Computed values

## bare NiAl(110) slab, reaction Hf(NMe2)4 → C8H23HfN4* + H* (by C-H scission; Hf(NMe2)4 = tetrakis(dimethylamido)hafnium) at a full inhibitor layer of aniline (bound by aniline → C6H6N* + ½ H2; 4.3 per nm²), surface cell area 0.92 nm², p = 10 Pa
transition-state theory on optB88-vdW//r²SCAN+rVV10 results
remark: not checked against measurements; a higher saddle may lie on the way; an unconfirmed saddle; the inhibitors move aside, over an unknown barrier; with estimated vibrations
Arrhenius activation energy of the reaction from the adsorbed state (250 °C): 3.04 eV
log10 of the rate constant of the reaction from the adsorbed state in s⁻¹ (250 °C): -20.6
log10 of the reverse rate constant in s⁻¹ (250 °C): -6.5
log10 of the reaction probability per collision (250 °C): -31.1

## amorphous Si3N4 with 4.3 NH2 and 4.3 NH per nm², carrying the product of Ru(tmm)(CO)3 → Ru(tmm)(CO)2* + CO, reaction Ru(tmm)(CO)2* + H2 → Ru(tmm)(CO)2(H2) (which leaves the surface), 1.16 nm² cell, gas at 10 Pa
transition-state theory on rev-vdW-DF2//r²SCAN+rVV10 results
remark: not checked against measurements; a higher saddle may lie on the way; its edge-sharing tetrahedra may be unusually reactive; one patch of a glass that a learned potential made; the slab has a lower form
Arrhenius activation energy of the reaction from the adsorbed state (250 °C): 0.93 eV
log10 of the rate constant of the reaction from the adsorbed state in s⁻¹ (250 °C): 3.8
log10 of the reverse rate constant in s⁻¹ (250 °C): 7.2
log10 of the reaction probability per collision (250 °C): -9.3

## Si(100)-(2×1), with one H on each dimer atom, reaction pyridine → C5H5N* (in which the surface's Si-Si bond parts), 1.18 nm² cell, gas at 10 Pa
transition-state theory on optB88-vdW//r²SCAN+rVV10 results
remark: r2SCAN+rVV10 missed its lab check on sticking probabilities
Arrhenius activation energy of the reaction from the adsorbed state (250 °C): 0.82 eV
log10 of the rate constant of the reaction from the adsorbed state in s⁻¹ (250 °C): 3.7
log10 of the reverse rate constant in s⁻¹ (250 °C): 6.9
log10 of the forward rate per site in s⁻¹, ignoring the reverse reaction (250 °C): -5.2

## bare W(110) surface, reaction HfCp(NMe2)3 → C11H22HfN3* + H* (by C-H scission; HfCp(NMe2)3 = (cyclopentadienyl)tris(dimethylamido)hafnium) at a full inhibitor layer of 1,3-dimethylimidazol-2-ylidene (bound by IMe → C5H7N2* + ½ H2; 3.4 per nm²), surface cell area 1.48 nm², p = 10 Pa
transition-state theory on optB88-vdW//r²SCAN+rVV10 results
remark: not checked against measurements; an unconfirmed saddle; with estimated vibrations
Arrhenius activation energy of the reaction from the adsorbed state (250 °C): 1.76 eV
log10 of the rate constant of the reaction from the adsorbed state in s⁻¹ (250 °C): -8.7
log10 of the reaction probability per collision (250 °C): -19.2

## bare TiN(100) slab, reaction [C6H5S]* + Ru(EtCp)2 → EtCp* + [C6H5S]Ru(EtCp) (Ru(EtCp)2 = bis(ethylcyclopentadienyl)ruthenium) at a full inhibitor layer of benzenethiol (bound by PhSH → C6H5S* + ½ H2; 2.8 per nm²), surface cell area 1.78 nm², p = 10 Pa
transition-state theory on r²SCAN+rVV10 results
remark: not checked against measurements; from a constrained structure, not a true saddle; the constraint may raise the top; the products lie above the transition state; with estimated vibrations
Arrhenius activation energy of the reaction from the adsorbed state (250 °C): 2.65 eV
log10 of the prefactor of the reaction from the adsorbed state in s⁻¹ (250 °C): 13.5
log10 of the rate constant of the reaction from the adsorbed state in s⁻¹ (250 °C): -12.1
log10 of the reaction probability per collision (250 °C): -26.6

## bare Co(0001) surface, reaction Hf(NMe2)4 → C8H23HfN4* + H* (by C-H scission; Hf(NMe2)4 = tetrakis(dimethylamido)hafnium) at a full inhibitor layer of acetic acid (bound by AcOH → C2H3O2* + ½ H2; 6.8 per nm²), surface cell area 1.47 nm², p = 10 Pa
transition-state theory on r²SCAN+rVV10 results
remark: not checked against measurements; the inhibitors move aside, over an unknown barrier; with estimated vibrations
Arrhenius activation energy of the reaction from the adsorbed state (250 °C): 1.85 eV
log10 of the prefactor of the reaction from the adsorbed state in s⁻¹ (250 °C): 9.9
log10 of the rate constant of the reaction from the adsorbed state in s⁻¹ (250 °C): -7.9
log10 of the reaction probability per collision (250 °C): -23.5

## bare Cu(111) surface, reaction RuO4 → RuO3* + O* at a full inhibitor layer of methanesulfonic acid (bound by MeSO3H → CH3SO3* + ½ H2; 5.4 per nm²), less one molecule per cell,, surface cell area 1.48 nm², p = 10 Pa
transition-state theory on r²SCAN+rVV10 results
remark: not checked against measurements; the inhibitors move aside, over an unknown barrier; the reference layer relaxed to a lower form; with estimated vibrations
Arrhenius activation energy of the reaction from the adsorbed state (250 °C): 1.01 eV
log10 of the prefactor of the reaction from the adsorbed state in s⁻¹ (250 °C): 13.2
log10 of the rate constant of the reaction from the adsorbed state in s⁻¹ (250 °C): 3.5
log10 of the reverse rate constant in s⁻¹ (250 °C): 9.1
log10 of the forward rate per site in s⁻¹, ignoring the reverse reaction (250 °C): 3.4

## a-Al₂O₃ with 7.2 F/nm², reaction F* + HfCl4 → Cl* + HfFCl3, surface cell area 1.11 nm², p = 10 Pa
transition-state theory on rev-vdW-DF2//r²SCAN+rVV10 results
remark: this method missed its lab check on sticking probabilities; a higher saddle may lie on the way; a lower path may exist; includes a rearrangement of the surface; one patch of a glass that a learned potential made; other bonds change too; the saddle may be that of another motion; the slab has a lower form; with estimated vibrations
Arrhenius activation energy of the reaction from the adsorbed state (250 °C): 0.67 eV
log10 of the rate constant of the reaction from the adsorbed state in s⁻¹ (250 °C): 6.5